Calculations on Co2Cu (space group P-3m1) with MEAM (force field) yield a mean atomic volume of 11 Å³/atom.

With DFT (PBEsol), we obtain for the (11-20) surface plane of ilmenite potassium metaantimonate (5.4 Å thick film) a CBM depth below vacuum of 3.7 eV.

Calculations on a (11-20) surface slab of Cd2PCl (≈9-Å-thick layer with the outermost P substituted by As, indices in the ordered crystal's lattice basis) with DFT (PBE) yield a CBM depth below vacuum of 4.4 eV.

Calculations on orthorhombic Ti6CN5 (space group Cmmm) with DFT (PBE) yield an a-axis length of 4.256 angstrom, a lattice constant b of 12.81 angstrom and a unit cell dimension c of 4.255 angstrom.

Calculations on the (010) surface plane of monoclinic SiGe2N4 (space group P2_1/m) (7.6 Å thick film) with WC yield a CBM depth below vacuum of 4.8 eV.

Calculations on tetragonal Ce2SnSiO8 (space group I-4m2) with DFT (PBE) (remark: doubtful) yield an electron band mass of 9.26 m0.

Calculations on the (001) surface of MoSi2-type AlAu2 (space group I4/mmm) (8.8 Å film) with DFT (PBEsol) yield a surface formation energy of 1.4 J/m2.

With DFT (PBE), we obtain for Mg2HfGeO6 (space group Cm) a formation energy per atom of -2.5 eV/atom.

With DFT (PBEsol), we obtain for a neutral vacant oxygen site (Va_{O}) in double perovskite La2CrFeO6 (space group R-3) (30-atom simulation cell) a net spin magnetisation per cell of 4 μ_B and a largest single-site spin moment (m_max) of 3.467 μ_B.

With DFT (PBEsol), we obtain for the (100) surface plane of tetragonal LaPtNiSi2 (space group I4mm) (6.3 Å thick film) a surface formation energy of 1.5 J/m2.

Calculations on rhombohedral CoNiSi4 (space group R-3m) with LDA (VWN) yield an average DOS within approximately ±0.4 eV of the Fermi level of 0.191 states/eV per atom.

With DFT (PBE), we obtain for a neutral Si vacancy (next to 1 Ge, 1 Mo, 4 Si and 4 W) in W2MoGeSi5 (space group Cm) (27-atom cell) an average outward displacement of the defect's nearest neighbors of -0.007 angstrom and a max. displacement of host atoms of 0.136 angstrom.

Calculations on a scandium dopant on a zirconium site (Sc_{Zr}) (site 1 of 2) in trigonal ZrSiC2 (space group P3m1) (substitution level 1/8) with DFT (PBE) yield an a-axis length of 3.331 angstrom, a unit cell dimension c of 11.15 angstrom, an avg. dopant–NN distance (4 neighbors) of 2.173 angstrom and a relative change in volume per atom of -0.497 %.

With DFT (PBE), we obtain for the (010) surface plane of orthorhombic CoCuGaAs (space group Pmn2_1) (17.3 Å thick film) a surface formation energy of 1.5 J/m2.

With PBE+D3(BJ), we obtain for a two-dimensional (2D) nanosheet of CdI2-type hafnium disulfide (1L) a CBM depth below vacuum of 5.1 eV.

With DFT (PBE), we obtain for a neutral Nb-on-In antisite in Nb2InC MAX phase (space group P63/mmc) (32-atom cell, from the pure elements) a formation energy of 0.7 eV.

With DFT (PBE), we obtain for a sulfur dopant on a selenium site (S_{Se}) in rhombohedral silver tin diselenide (AgSnSe2) (space group R-3m) (substitution level 1/14) an average DOS within approximately ±0.4 eV of the Fermi level of 0.282 states/eV per atom.

With PET-MAD-S 1.6 (machine-learned potential), we obtain for the (001) surface of In6Al (space group C2/m) (9.4 Å film) a surface formation energy of 0.4 J/m2.

Calculations on HfNi2Si2 (space group I4/mmm) with SevenNet-l3i5 (machine-learned potential) yield a mean atomic volume of 14 Å³/atom.

Calculations on a neutral vacant gallium site (Va_{Ga}) (site 2 of 2) in tetragonal AlGaP2 (space group P-4m2) (24-atom supercell, elemental reference states) with revPBE+D3 (remark: doubtful: it includes the strain energy of another functional's geometry) yield a formation energy of 4.6 eV.

With rev-vdW-DF2, we obtain for a neutral vacant molybdenum site (Va_{Mo}) (next to 4 S and 2 Se) in orthorhombic Mo2SSe3 (space group Imm2) (24-atom simulation cell) (remark: doubtful: the moment doesn't fit the electron count, so bands are partly filled on this k-mesh) a net spin magnetisation per cell of 1.641 μ_B and a largest single-site spin moment (m_max) of 0.292 μ_B.

Calculations on a neutral vacant germanium site (Va_{Ge}) (site 3 of 5) in monoclinic Ge5SiN8 (space group Pm) (28-atom supercell, elemental reference states) with r2SCAN meta-GGA yield a formation energy of 9.2 eV.

With DFT (PBEsol), we obtain for tetragonal FeCu (space group P4/mmm) a bulk modulus B of 166 GPa.

With DFT (PBE), we obtain for monoclinic V2TaTiC4 (space group P2/c) an a-axis length of 5.240 angstrom, a lattice constant b of 6.073 angstrom, a unit cell dimension c of 5.253 angstrom and an angle between the a and c axes of the conventional cell of 109.5 degrees.